DFT results

compound & space group & system & functional & ionization potential (IP) [eV] \\
\hline
Ba2LaRuO6 & R-3 & (11-20) surface, ending in half a plane of O over O, from the bulk band edges & DFT-r2SCAN & 4.99 \\